Computed values

| Compound | Case | Theory | Remark | Stable charge from the valence band maximum to the conduction band minimum of In$_{0.5}$Ga$_{0.5}$As [e] |
|---|---|---|---|---|
| S on As's site with added H near the interface of Al2O3 on As-terminated In0.5Ga0.5As(001) | top interface Al$_2$O$_3$/In$_{0.5}$Ga$_{0.5}$As(001) with As termination, no. 1, 4.0 Å on the In$_{0.5}$Ga$_{0.5}$As side | TASK | one site in one model; shallow levels aren't counted | 0.00 |